First-principles data

compound & case & method & remark & shortest bond from adsorbate Cl to surface Cl [Å] & largest change in Cl-F bond length on adsorption [Å] \\
\hline
ClF3 on mono-Cl-terminated Ge(100)-(2×1), both dimer atoms carrying one Cl each & molecular adsorbate, areal density 0.78 nm⁻² & r2SCAN+rVV10 & at best metastable, as a reacted form is lower in r2SCAN+rVV10 & 2.71 & 0.142 \\